Computed values

r²SCAN+D3(BJ) run on In2 S5 Zn2 (R3m, rhombohedral), two-dimensional (2D) nanosheet, layer count 1 finished: cleavage energy = 0.88 J/m²
SevenNet-0+D3(BJ) (machine-learned potential) run on S4 Te2 W3 (Cm, monoclinic), two-dimensional (2D) nanosheet, 2 monolayers finished: cleavage energy = 0.60 J/m²
r²SCAN+rVV10 run on Ge2 I6 Sr1 (C2/m, monoclinic), two-dimensional (2D) nanosheet, 2 monolayers finished: cleavage energy = 0.18 J/m²
r²SCAN+rVV10 run on plumboselite (Pb3SeO5) (Cmc2_1, orthorhombic), two-dimensional (2D) nanosheet, 2 monolayers finished: cleavage energy = 0.70 J/m²